Relaxed structures from a DFT study of Mn in place of Ti paired with a vacancy of O at the 180° domain wall on (100) in tetragonal BaTiO3

They can include metastable forms and reference structures, such as a clean host or a free molecule. Learned potentials proposed many of the starting structures, and made any amorphous part.

The defect with the wall at one place (Ba36MnO107Ti35, net moment 3 μB), relaxed in r2SCAN+rVV10:
179
Lattice="8.3186 0 0 0 7.8106 0 -0.0004 0 35.1627" pbc="T T T"
Ba 4.144 0.019 0.002
Ba 8.304 0.019 0.002
O 2.065 1.972 0.002
O 6.224 1.971 0.002
Ba 4.144 3.925 0.002
Ba 8.304 3.925 0.002
O 2.065 5.877 0.002
O 6.224 5.877 0.002
O 2.116 0.019 1.957
O 6.275 0.019 1.957
O 0.104 1.972 1.962
Ti 1.934 1.973 1.96
O 4.263 1.971 1.963
Ti 6.093 1.972 1.96
O 2.116 3.924 1.957
O 6.276 3.924 1.957
O 0.103 5.877 1.963
Ti 1.934 5.878 1.961
O 4.263 5.877 1.963
Ti 6.093 5.877 1.959
Ba 4.088 0.019 3.914
Ba 8.248 0.019 3.915
O 2.112 1.972 3.915
O 6.272 1.972 3.916
Ba 4.088 3.925 3.914
Ba 8.248 3.925 3.915
O 2.112 5.877 3.915
O 6.272 5.877 3.916
O 2.111 0.02 5.87
O 6.27 0.019 5.871
O 0.105 1.972 5.871
Ti 1.929 1.971 5.869
O 4.264 1.972 5.87
Ti 6.089 1.971 5.87
O 2.11 3.924 5.87
O 6.27 3.925 5.871
O 0.104 5.877 5.871
Ti 1.929 5.877 5.873
O 4.265 5.877 5.871
Ti 6.089 5.876 5.868
Ba 4.087 0.018 7.824
Ba 8.247 0.018 7.825
O 2.115 1.972 7.825
O 6.272 1.971 7.826
Ba 4.087 3.925 7.824
Ba 8.248 3.925 7.825
O 2.112 5.878 7.825
O 6.273 5.877 7.827
O 2.111 0.02 9.78
O 6.27 0.017 9.781
O 0.106 1.972 9.777
Ti 1.931 1.971 9.775
O 4.263 1.972 9.782
Ti 6.088 1.973 9.78
O 2.111 3.925 9.78
O 6.27 3.924 9.781
O 0.104 5.877 9.783
Ti 1.93 5.877 9.788
O 4.264 5.877 9.779
Ti 6.089 5.878 9.776
Ba 4.089 0.015 11.736
Ba 8.248 0.02 11.732
O 2.114 1.973 11.733
O 6.275 1.97 11.734
Ba 4.088 3.931 11.736
Ba 8.248 3.924 11.732
O 2.116 5.878 11.736
O 6.264 5.874 11.739
O 2.113 0.019 13.685
O 6.268 0.016 13.69
O 0.109 1.971 13.694
Ti 1.936 1.971 13.678
O 4.26 1.972 13.689
Ti 6.087 1.976 13.689
O 2.113 3.926 13.685
O 6.268 3.921 13.691
O 0.096 5.877 13.666
Ti 1.921 5.877 13.71
O 4.27 5.877 13.72
Ti 6.101 5.881 13.688
Ba 4.069 0.021 15.643
Ba 8.271 0.018 15.634
O 2.122 1.973 15.635
O 6.274 1.968 15.633
Ba 4.069 3.926 15.643
Ba 8.272 3.926 15.634
O 6.339 5.874 15.649
O 2.032 5.878 15.654
O 2.031 0.003 17.581
O 6.321 0.008 17.581
O 0.081 1.971 17.58
Ti 1.908 1.972 17.58
O 4.279 1.972 17.58
Ti 6.116 1.972 17.579
O 2.03 3.942 17.581
O 6.319 3.932 17.581
Mn 1.998 5.878 17.58
O 4.294 5.878 17.581
Ti 6.063 5.878 17.58
Ba 4.069 0.02 19.517
Ba 8.273 0.018 19.527
O 2.12 1.973 19.526
O 6.275 1.969 19.528
Ba 4.069 3.925 19.517
Ba 8.273 3.926 19.527
O 2.031 5.878 19.507
O 6.339 5.875 19.512
O 4.27 5.877 21.439
O 2.119 0.018 21.479
O 6.274 0.018 21.475
O 0.109 1.972 21.465
Ti 1.941 1.972 21.482
O 4.258 1.972 21.468
Ti 6.092 1.973 21.47
O 2.119 3.926 21.479
O 6.274 3.923 21.475
O 0.094 5.877 21.493
Ti 1.925 5.877 21.45
Ti 6.106 5.878 21.471
Ba 4.146 0.015 23.427
Ba 8.305 0.02 23.432
O 2.066 1.972 23.431
O 6.225 1.971 23.43
Ba 4.146 3.929 23.427
Ba 8.305 3.924 23.432
O 2.069 5.877 23.429
O 6.217 5.876 23.426
O 2.015 0.019 25.384
O 6.173 0.018 25.383
Ti 2.199 1.973 25.391
O 4.028 1.972 25.388
Ti 6.355 1.973 25.386
O 8.185 1.972 25.391
O 2.015 3.923 25.384
O 6.173 3.924 25.383
Ti 2.197 5.878 25.377
O 4.028 5.877 25.39
Ti 6.354 5.878 25.388
O 8.185 5.877 25.386
Ba 0.043 0.019 27.341
Ba 4.201 0.019 27.341
O 2.019 1.971 27.342
O 6.176 1.971 27.342
Ba 0.043 3.925 27.341
Ba 4.201 3.926 27.341
O 2.018 5.877 27.343
O 6.178 5.877 27.341
O 2.019 0.019 29.297
O 6.179 0.018 29.297
Ti 2.201 1.973 29.299
O 4.026 1.972 29.297
Ti 6.36 1.972 29.296
O 8.185 1.972 29.296
O 2.019 3.924 29.297
O 6.179 3.924 29.297
Ti 2.201 5.878 29.293
O 4.026 5.877 29.296
Ti 6.36 5.878 29.297
O 8.184 5.877 29.297
Ba 0.042 0.019 31.252
Ba 4.201 0.019 31.252
O 2.018 1.972 31.252
O 6.177 1.971 31.252
Ba 0.042 3.925 31.252
Ba 4.201 3.925 31.252
O 2.018 5.877 31.252
O 6.177 5.877 31.252
O 2.014 0.019 33.211
O 6.173 0.018 33.211
Ti 2.196 1.972 33.207
O 4.026 1.972 33.205
Ti 6.355 1.973 33.206
O 8.185 1.972 33.205
O 2.014 3.924 33.211
O 6.173 3.924 33.211
Ti 2.196 5.877 33.205
O 4.027 5.877 33.205
Ti 6.355 5.878 33.206
O 8.185 5.877 33.205
